At the r2SCAN+rVV10 level, La4 N2 O3(0 1 0) surface (space group C2/m) (thickness t = 3.7 Å) shows an E_vac − E_CBM of 1.33 eV. According to DFT-PBEsol, the (10-10) surface of CaAgBi (space group P63mc) (4.2 Å film) has an E_vac − E_CBM of 3.64 eV.